{"compound": "amorphous InGaZnO4 quenched at 270 K/ps", "system": "Ga atom (bonded to 4 O; 3.38 Å from the defect) at interstitial H (charge -1; as H on metal; nearest metals Zn at 1.7 Å, In at 2.0 Å, Zn at 2.1 Å, Ga at 2.7 Å and Ga at 3.4 Å)", "method": "HSE06 on r²SCAN geometries", "remark": "such values missed their lab check; a learned potential made the glass; usually not the lowest form at this charge", "⁷¹Ga QCC (C_Q) [MHz]": 12.2}